Calculated properties

Crystal; Case; Method; Remark; log10 of the uptake rate ratio of Ru(0001) to Si₃N₄ at 150 °C; log10 of the uptake rate ratio of Ru(0001) to Si₃N₄ at 250 °C; log10 of the uptake rate ratio of Ru(0001) to Si₃N₄ at 350 °C
clean Ru(0001) vs. a-Si₃N₄ bearing 4.3 NH₂/nm² and 4.3 NH/nm²; "initial uptake of tricarbonyl(2,3-dimethylbutadiene)ruthenium after the inhibitor acetic acid (100 Pa; a full layer wherever it stays), p_precursor = 10 Pa"; transition-state theory on rev-vdW-DF2//r2SCAN+rVV10 (no better than guessing on published processes); "this method missed its lab check on sticking probabilities; first steps on ideal surfaces, not a film's selectivity; one patch of a glass that a learned potential made; the slab has a lower form; this approach missed its lab check on selectivity; uptake on Ru(0001) is rough; uptake on Si3N4 may be too low"; -10.5; -8.4; -5.9